First-principles data

Sn3Si7 (space group R3m) | HSEsol | calculated smallest direct gap: 0.684 eV
SnZnSSe, sheet, +2% uniaxial strain in its plane, at right angles to a shortest lattice vector | hybrid DFT (HSE06) | calculated smallest direct gap: 1.305 eV